First-principles data

| crystal | space group | case | theory | remark | result |
|---|---|---|---|---|---|
| hydroxylated anatase-phase TiO2 (001), terminal OH site density 4.7 per nm² | - | reaction O-H* + O-Ti(OEt)3* → (O)2Ti(OEt)2* + EtOH (later ligand exchange; following O-H* + Ti(OEt)4 → O-Ti(OEt)3* + EtOH; the grafted Ti is bonded to one O and one OH of the surface), A = 1.28 nm² per surface cell | HSE06-D3(BJ)//r²SCAN+rVV10 | r2SCAN+rVV10 missed its lab check on barriers; a higher saddle may lie on the way; a lower path may exist | E_act 0.71 eV; activation energy of the reverse reaction starting from the adsorbed products 0.43 eV; Ea,overall incl. desorption (largest energy increase from any state to a later one) 0.85 eV |
| amorphous 3:2:1 indium-gallium-zinc oxide | - | O atom (bonded to 3 In and 1 Zn at 1.89 to 2.41 Å), pristine, quenched model 8 | r²SCAN | such values missed their lab check; a learned potential made the glass | ¹⁷O quadrupole coupling constant (C_Q) 2.43 MHz; EFG tensor asymmetry 0.12 |
| Mo5Si3 | I4/mcm, tetragonal | one extra Mo atom, on a Si site, having kicked out the Si atom | LAK + defect scattering theory | not checked against measurements; less reliable, as a host atom has left its site | direction-averaged residual resistivity per atomic percent in the dilute limit 117 μΩ cm per at.% |
| gaseous Pd(OH)(Me-amd) | - | name: (N,N'-dimethylacetamidinato)(hydroxo)palladium | ωB97X-D3(BJ) | - | net atomic charge of palladium in the Hirshfeld scheme 0.58 e; total Hirshfeld charge on the hydroxido ligand -0.41 e; Hirshfeld population analysis charge on the N,N'-dimethylacetamidinato ligand -0.17 e |
| Ge(111), with one H on each top Ge atom | - | etch step (*Ge)2GeF2 + F(g) → (*Ge)GeF3 + *Ge• (F• breaking the Ge-Ge back bond; once the site has reacted with 1 HF), 1.25 nm² cell | r²SCAN+rVV10 | not checked against measurements | best-site reaction energy, ΔEr, with the separated reactants as the zero of energy -3.26 eV |
| Sc in place of one Pt atom 4.0 Å below the Si-terminated PtSi(011) surface | - | axes b < a < c | RPBE on rescaled rev-vdW-DF2 geometries | the same calculation in rev-vdW-DF2 missed its lab check on pure metals | energy to replace one platinum atom with scandium using the elemental solids as reservoirs 0.50 eV |
| hydroxylated monoclinic HfO2(001), with 7.6 bridging OH per nm², then modified (OH replaced by Cl: 0.9 per nm²) | - | recoil ejection of Cl from the surface, primary knock-on atom Cl in the topmost position, 2 Cl–Hf bonds to the slab, directed along the normal toward vacuum, 1.06 nm² cell, 0 K | r²SCAN molecular dynamics | not checked against measurements; it probably comes clear as an ion, and the cost of making it neutral is counted | minimum recoil kinetic energy needed to escape the surface 6.46 eV; recoil-threshold to frozen-atom-removal energy ratio 1.21 |
| amorphous 2:3:1 indium-gallium-zinc oxide | - | In atom (bonded to 6 O at 2.05 to 2.37 Å), pristine, quenched model 6 | HSE06 on r²SCAN geometries | such values missed their lab check, which had only other elements; a learned potential made the glass | quadrupole coupling constant C_Q of ¹¹⁵In -312 MHz |
| chromium at the coincidence-lattice interface of iridium (111) with the oxygen-terminated (0001) face of α-quartz SiO2 | - | solute replacing Ir, d = 0.7 Å from the interface plane, solute density 1/0.83 nm⁻², coincidence cell 13:4, twist 13.9°, ε(SiO2) = -0.4%, -0.4% | r²SCAN | not checked against measurements; an idealized interface, with no sites tried inside the SiO2; the partner has distorted | solute binding energy relative to a substitutional site in bulk Ir, negative if bound -1.42 eV |
| β-Si3N4(0001) with surface group densities of 6.0 nm⁻² for NH2 and 6.0 nm⁻² for NH | - | etch step (*N)2SiF2 + PF3(g) → (*N)SiF3 + *N(PF2) (PF3 breaking the Si-N back bond; once the site has reacted with 1 HF; the site also has a dative bond to *NH2), simulation cell of 1.50 nm² | r²SCAN+rVV10 | - | vibrational zero-point correction to ΔE_ads of the unreacted molecule 0.01 eV |
| aqueous-phase Si–Sb bond cleavage of Si(OH)3–SbH2 by the OH⁻ anion (cluster model of Si doped with Sb) | - | associative attack at 1 molar etchant, with 3 more water molecules included explicitly | r²SCAN-D4/SMD//B3LYP-D4 | this method missed its lab check; in ωB97M-V/SMD it lies below a neighboring minimum, so is no barrier from that side | ΔG(isolated reactants → transition state 2) for cleavage of the Si–Sb bond at 25 °C 1.8 kJ/mol |
| dangling bond on a Ga atom bonded to three N, with S added, near the interface of SiO2 on the polar orientations of GaN | - | 0.7 Å deep in GaN, interface 1, Ga-face (0001) GaN/SiO2 | HISS | one site in one model; a lower structure may be missing; the passivant also bonds to other atoms; the same calculation in HSE06 missed its lab check | energy of the +1/-1 transition level relative to the valence-band edge of GaN 2.38 eV |
| Pd diffusion along the coincidence interface of Cu(111) with Ru(0001) | - | matched at 13:12 surface cells, rotated by 16.1°, Ru strained by -2.7% and -2.7% | GGA-PBEsol | the same calculation in r2SCAN missed its lab check; an idealized interface | segregation energy referenced to the solute's lowest-energy site in bulk Cu (negative values favor segregation) 0.02 eV |
| Al7BN8 | Cm | interstitial Ti, an ordered alloy | r²SCAN with HSE06 band edges | a lower state may be missing; the guest may have taken a host atom's site; a charge may not be stable; such peaks were too low in GaN | PL peak position for radiative hole capture by the +1 charge state 2.46 eV |
| Cu | Fm-3m, cubic | Rh_Cu + N_i defect complex, separated by 1.93 Å, 4 host atoms adjacent to both, 5 Cu around N, 108-site supercell | r²SCAN | - | nearest N–Cu separation 1.91 Å |
| cubic Y2O3 | - | Ca–Ge defect pair (Ca_{Y}–Ge_{Y}), most stable configuration of each charge state | HSE | the supercell may bias an open shell's anisotropy; not checked against measurements | lowest (most negative or least positive) strain derivative of the formation energy among defect orientations, (001) biaxial tension, charge state +1, Fermi level at the valence band maximum 22 meV/%; upper bound over defect orientations of the formation energy change per unit tensile biaxial strain in the (001) plane, charge +1, Fermi level at VBM 82 meV/%; minimum ∂E_form/∂ε over orientations, uniaxial tension along [110] with lateral relaxation, charge state +1, Fermi level at Ev -8 meV/%; maximum strain derivative of the defect formation energy over orientations, uniaxial tension along [110], charge state +1, Fermi level at the VBM 44 meV/% |
| non-crystalline SiO2 with F, in reconstructed form | - | one impact of a neutral 50 eV Ar atom, incidence along the surface normal, impact parameter 0.56 Å with respect to F at 1.4 Å depth and 0.92 Å with respect to Si at 2.3 Å depth, surface temperature 0 K, depth counted downward from the top host atom | r²SCAN molecular dynamics | the slab is thin for this impact; one trajectory, not a mean; a learned potential made the glass | projectile depth at 0.8 fs -1.81 Å; projectile depth at 5 fs -1.16 Å; projectile depth at 9.2 fs -0.52 Å; projectile depth at 13.7 fs 0.13 Å; projectile depth at 15.7 fs 0.38 Å; projectile depth at 19.9 fs 0.77 Å |
| amorphous 1:4:1 indium-gallium-zinc oxide | - | O atom (bonded to 1 In and 2 Ga at 1.84 to 2.12 Å), pristine, quenched model 5 | HSE06 on r²SCAN geometries | such values missed their lab check; a learned potential made the glass | ¹⁷O quadrupole coupling constant (C_Q) 5.93 MHz |
| gaseous ethylene (C2H4) | - | C atom (bonded to 2 H and C; one of 2 alike), isolated-molecule calculation | all-electron r²SCAN ΔSCF on r²SCAN+rVV10 geometries | - | ΔEB(C 1s) relative to C bound to 4 H in CH4(g) 0.00 eV |
| pristine Ag(111) | - | ordered monolayer of the phosphonic acid C18H39O3P (R-PO(OH)2 → RPO3* + H2, R = octadecyl), 3.47 molecules per square nanometre, with 1 in the computational cell | optB88-vdW on rev-vdW-DF2 geometries | this kind of calculation missed its lab check; such changes were mostly too negative; noisy by about 0.05 eV | coating-induced work function change 0.14 eV |
| vacant O site near the junction of Al2O3 with the (001) surface of Si | - | 2.3 Å into amorphous Al2O3 from interface 2, the lower (001) face of Si against Al2O3, site bonded to 3 Al | TASK | one site in one model; one charge is only metastable; includes a wider rearrangement of the stack; not converged with the cell's size; a lower structure may be missing; the same calculation in HSE06 missed its lab check | +2/+1 CTL with respect to the VBM of Si 1.20 eV |
| reaction ScCp2Cl* → Sc(cyclo[CCHCHCHCH])CpCl* + H* on Al/Sc-terminated Al3Sc(111) precovered with 5.4 C2H5 per nm² | - | in-plane cell area 2.03 nm² | harmonic transition-state theory on r²SCAN+rVV10//rev-vdW-DF2 | the same calculation in rev-vdW-DF2 missed its lab check on clean surfaces' barriers; the barrier may be too high, as the path starts above the reactants' lowest state; may be too fast, as any rise to the separated fragments isn't counted | log₁₀ of the forward rate constant kf (s⁻¹) at 200 °C -7.8; log₁₀ of the forward rate constant kf (s⁻¹) at 300 °C -4.2; log₁₀ of the forward rate constant kf (s⁻¹) at 400 °C -1.7; log10 of the reactive uptake coefficient at 300 °C, excluding site blocking by the layer -15.8 |
| a-HfO2/a-In3GaZn2O8 stack | - | O atom (bonded to 1 H at 1.01 Å, 2 Hf at 2.27 to 2.33 Å and 1 In at 2.36 Å; bonded to the added H; 0.5 Å into the amorphous HfO2 from the interface) at an O vacancy with added 2 H (charge +4; at the interface) in a stack | HSE | one small model of the interface; includes a wider rearrangement of the stack; the passivant doesn't stay bonded at the defect | q_O (IAO, ground state) -0.79 e |
| AuAl2 | Fm-3m | free-standing 0.42 nm thick (110) film, 2 atomic layers, 300 K, current along [1-10] | PBEsol + non-self-consistent spin-orbit coupling on rescaled r²SCAN geometries | not checked against measurements | ballistic conductance per unit width G/W 3.14 G₀/nm; ballistic conductance per unit cross-sectional area 0.574 ×10¹⁵ S/m²; specific ballistic conductance (G/A) divided by its bulk value 0.862; conductivity relative to bulk at the same constant relaxation time 0.704 |